compound  symmetry  system  functional  remark  result
cubic Zn3MgSe4  P-43m  interstitial platinum (Pt_{i}), atomically ordered alloy, growth limit most favourable to defect formation, platinum chemical potential of -0.18 eV measured from the element  r²SCAN with HSE06 band edges  a lower state may be missing; the defect may not keep this charge in a larger cell; an unsure finite-size correction; not checked against measurements  E_f(q = +3, EF = E_VBM) 1.49 eV
Aurivillius-phase SrBi2Ta2O9  Cmc21  Sc on Ta's site, in the growth that favours it most, with chemical potentials relative to the elements of -8.01 eV for Sc and -8.79 eV for Ta  r²SCAN with HSE06 band edges  not checked against measurements  E_f(q = 0, EF = E_VBM) 2.64 eV; E_f(q = -2, EF = E_VBM) 4.48 eV; formation energy (EF = Eg/2) 0.71 eV
cubic lanthanum oxide  Ia-3  interstitial copper (Cu_{i}), at the chemical-potential limit giving the lowest formation energy, Δμ(Cu) = 0 eV (elemental reference)  r²SCAN with HSE06 band edges  a lower state may be missing; not checked against measurements  E_f(q = +3, EF = E_VBM) -2.84 eV; E_f(q = +2, EF = E_VBM) -2.20 eV; E_f(q = +1, EF = E_VBM) -1.08 eV; E_f(q = 0, EF = E_VBM) 3.22 eV; E_f(q = -1, EF = E_VBM) 7.27 eV; formation energy (EF = Eg/2) 1.38 eV
monoclinic WO3 (tungsten trioxide)  P2_1/c  substitutional nitrogen on the oxygen site (N_{O}), 2-fold W-coordinated 4e site, d_avg = 1.97 Å, growth conditions minimizing the formation energy, μ_N = -1.03 eV and μ_O = -2.3 eV with the elemental references set to zero  r²SCAN with HSE06 band edges  an unsure finite-size correction; not checked against measurements  E_f(q = +5, EF = E_VBM) -6.10 eV